According to optB86b-vdW, C15 TiCo2 [Fd-3m] has a DOS within ~0.4 eV of EF of 1.421 states/eV per atom. At the HSEsol level, a bromine atom occupying a selenium lattice site (BrSe) (next to 1 Nb and 2 Se) in a sheet of NbSe5 (on 1 of 30 sublattice sites) shows a DOS within ~0.4 eV of EF of 0.247 states/eV per atom. According to r2SCAN meta-GGA, Gd substituting for Y (14-fold site) in Y3CTe [Cmcm] (1 in 18) (remark: doubtful: the cells may be in different spin or electronic states, so their differences needn't come from the stated change) has a DOS within ~0.4 eV of EF of 0.570 states/eV per atom. According to rev-vdW-DF2, CuGaSn3O8 [Cm] has a DOS within ~0.4 eV of EF of 0.389 states/eV per atom. At the MVS level, a gallium atom occupying an aluminum lattice site (GaAl) (site 2 of 3) in La2Ag3CuAl4 [P-4m2] (x_Ga = 25%) shows a DOS within ~0.4 eV of EF of 0.562 states/eV per atom. According to DFT (PBEsol), ordered Pt4Zn0.5Cd2.5Al [Amm2] has a DOS within ~0.4 eV of EF of 0.249 states/eV per atom, a highest Gamma-point phonon wavenumber of the calculated cell of 277.7 cm-1 and a mixing energy relative to Pt4Zn3Al and Pt4Cd3Al in the I4/mmm structure of 26.21 meV/atom. According to r2SCAN meta-GGA, the neutral tin vacancy (VSn) in Pd5Sn [R32] (periodic cell with 24 atoms) has a DOS within ~0.4 eV of EF of 1.072 states/eV per atom. According to r2SCAN meta-GGA, a lead atom occupying a tantalum lattice site (PbTa) (11-fold site) in Ta5Si3 [Fmmm] (on 1 of 20 sublattice sites) has a DOS within ~0.4 eV of EF of 0.370 states/eV per atom.